compound & space group & theory & remark & result \\
\hline
LuCuO2 & P6_3/mmc & HSEsol & - & calculated smallest direct gap 4.090 eV \\
SrO6Br2 & C2/c & PBEsol & - & hole mass (harmonic mean over directions) 2.199 m_e; shear modulus (Hill average) 17.81 GPa; Young's modulus (Hill average) 44.51 GPa; Poisson's ratio (Hill average) 0.249; longitudinal speed of sound in a polycrystal 3.683 km/s \\
Rb2CdPbTe4 & I-42m & BEEF-vdW & without LO-TO splitting & top optical phonon 144 cm⁻¹ \\
Zr3S2Se2Te2 & P-3m1 & BEEF-vdW & - & volume 28 Å³ per atom \\